Computed values

With LDA, we obtain for polar orthorhombic (Pca21) HfO2 with Mo on 6.25% of the cation sites and compensating vacancies on 3.12% of the cation sites (stress-free, one quasi-random Hf29Mo2O64 cell, lowest unconstrained path found for polarization reversal in 32 formula units) (remark: not checked against measurements; the saddle is unconfirmed) a switching barrier of 43.8 meV per formula unit.
Calculations on Sc-doped wurtzite GaN with Sc on 50% of cation sites ((0001) film, -1% biaxial strain, Ga₂₄Sc₂₄N₄₈ SQS cell, homogeneous polarization switching via the h-BN-like structure) with PBEsol (remark: not checked against measurements) yield a switching barrier of 211.9 meV per formula unit and an energy of the reversed state relative to the start, with the dopants left in place of 1.2 meV per formula unit.
With PBEsol, we obtain for Ce-substituted Pca2₁ HfO₂, 6.25% of cation sites (uniform cation-plane-crossing switching path through Pbcm (oxygen crosses), (001) film, ε_biax = -3%, one quasirandom Hf₃₀Ce₂O₆₄ cell) (remark: not checked against measurements) a switching barrier of 119.0 meV per formula unit, an energy of the reversed state relative to the start, with the dopants left in place of -0.2 meV per formula unit and a spontaneous polarization (half the charge switched along c) of 68.4 μC/cm².
With r²SCAN+rVV10, we obtain for polar orthorhombic (Pca21) ZrO2 with Er on 6.25% of the cation sites and compensating vacancies on 1.56% of the O sites (stress-free, one quasi-random Zr30Er2O63 cell, lowest unconstrained path found for polarization reversal in 32 formula units) (remark: not checked against measurements) a switching barrier of 27.1 meV per formula unit.
With r²SCAN+rVV10, we obtain for HfO₂ in space group Pca2₁ (No. 29) ((101)-oriented layer strained biaxially by +1%, whole-crystal polarization flip where former spacer layers turn polar and former polar layers turn into spacers) (remark: not checked against measurements) a switching barrier of 81.1 meV per formula unit, a spontaneous polarization (half the charge switched along c) of 51.6 μC/cm² and a spontaneous polarization (normal to the film) of 36.8 μC/cm².
Calculations on Pca2₁ HfO₂ with In on 3.12% and Ta on 3.12% of the cation sites (zero stress, single Hf₃₀InTaO₆₄ SQS, homogeneous polarization switching via the tetragonal phase) with PBEsol (remark: not checked against measurements) yield a switching barrier of 77.6 meV per formula unit, an energy of the reversed state relative to the start, with the dopants left in place of -0.6 meV per formula unit and a spontaneous polarization (half the charge switched along c) of 54.2 μC/cm².
Calculations on wurtzite Al0.75Sc0.25N with Y on 8.33% of the cation sites ((0001) film at +1% biaxial strain, one quasi-random Al32Sc12Y4N48 cell, uniform polarization reversal through the layered hexagonal structure) with HSE06 on r²SCAN+rVV10 geometries (remark: not checked against measurements) yield a switching barrier of 210.6 meV per formula unit.
With r²SCAN+rVV10, we obtain for Hf₀.₅Zr₀.₅O₂ in space group Pca2₁ (No. 29) (uniform cation-plane-crossing switching path through Pbcm (oxygen crosses), (111) film, ε_biax = -3%, one quasirandom Hf₁₆Zr₁₆O₆₄ cell) (remark: not checked against measurements) a switching barrier of 114.7 meV per formula unit, a spontaneous polarization (half the charge switched along c) of 64.4 μC/cm² and a spontaneous polarization (normal to the film) of 38.9 μC/cm².
With r²SCAN+rVV10, we obtain for Ce-substituted Pca2₁ ZrO₂, 6.25% of cation sites (ε = 0% (biaxial), (111) film, Zr₃₀Ce₂O₆₄ SQS supercell, uniform P reversal along the tetragonal-mediated path) (remark: not checked against measurements) a switching barrier of 34.0 meV per formula unit, an energy of the reversed state relative to the start, with the dopants left in place of 2.7 meV per formula unit, a spontaneous polarization (half the charge switched along c) of 50.9 μC/cm² and a spontaneous polarization (normal to the film) of 29.7 μC/cm².
Calculations on Hf₀.₅Zr₀.₅O₂ (polar orthorhombic Pca2₁) doped with Cd on 3.12% of the cation sublattice and charge-balanced by vacancies on 1.56% of O sites (zero stress, single Zr₁₆Hf₁₅CdO₆₃ SQS, homogeneous polarization switching via the tetragonal phase) with LDA (remark: not checked against measurements) yield a switching barrier of 44.0 meV per formula unit, an energy of the reversed state relative to the start, with the dopants left in place of 11.6 meV per formula unit and a spontaneous polarization (half the charge switched along c) of 52.1 μC/cm².
Calculations on HfO₂ (polar orthorhombic Pca2₁) doped with Mn on 6.25% of the cation sublattice and charge-balanced by vacancies on 3.12% of O sites (zero stress, single Hf₃₀Mn₂O₆₂ SQS, homogeneous polarization switching via the tetragonal phase) with LDA (remark: not checked against measurements) yield a switching barrier of 53.4 meV per formula unit, an energy of the reversed state relative to the start, with the dopants left in place of 21.1 meV per formula unit and a spontaneous polarization (half the charge switched along c) of 49.0 μC/cm².
Calculations on Sn-substituted Pca2₁ Hf₀.₅Zr₀.₅O₂, 18.8% of cation sites (zero stress, single Hf₁₃Zr₁₃Sn₆O₆₄ SQS, homogeneous polarization switching via Pbcm, O ions crossing the cation planes) with r2SCAN (remark: not checked against measurements) yield a switching barrier of 165.2 meV per formula unit, an energy of the reversed state relative to the start, with the dopants left in place of 2.5 meV per formula unit and a spontaneous polarization (half the charge switched along c) of 79.0 μC/cm².
With r²SCAN+rVV10, we obtain for HfO₂ (polar orthorhombic Pca2₁) doped with Ba on 3.12% of the cation sublattice and charge-balanced by vacancies on 1.56% of O sites ((111) thin film, in-plane biaxial strain 0%, one Hf₃₁BaO₆₃ quasirandom supercell, homogeneous ferroelectric switching along the polar/spacer layer-exchange path) (remark: not checked against measurements; another path to the same state is lower) a switching barrier of 92.5 meV per formula unit.
With HSE06 on r²SCAN+rVV10 geometries, we obtain for Hf₀.₅Zr₀.₅O₂ (polar orthorhombic Pca2₁) doped with Pb on 3.12% of the cation sublattice and charge-balanced by vacancies on 1.56% of O sites (zero stress, single Zr₁₆Hf₁₅PbO₆₃ SQS, homogeneous polarization switching via Pbcm, O ions crossing the cation planes) (remark: not checked against measurements) a switching barrier of 172.5 meV per formula unit.
With r2SCAN, we obtain for polar orthorhombic (Pca21) ZrO2 with Al on 6.25% of the cation sites and compensating vacancies on 1.56% of the O sites ((001) film at -1% biaxial strain, one quasi-random Zr30Al2O63 cell, uniform polarization reversal with oxygen crossing the cation planes, through Pbcm) (remark: not checked against measurements) a switching barrier of 133.5 meV per formula unit, an energy of the reversed state relative to the start, with the dopants left in place of 16.4 meV per formula unit and a spontaneous polarization (half the charge switched along c) of 73.7 μC/cm².
Calculations on HfO₂ (polar orthorhombic Pca2₁) doped with Sc on 6.25% of the cation sublattice and charge-balanced by vacancies on 1.56% of O sites (stress-free boundary conditions, one quasirandom Hf₃₀Sc₂O₆₃ simulation cell, whole-cell polarization switching that swaps polar and spacer layers) with HSE06 on r²SCAN+rVV10 geometries (remark: not checked against measurements; may be too low, as this method's own top may lie elsewhere; another path to the same state is lower) yield a switching barrier of 57.3 meV per formula unit.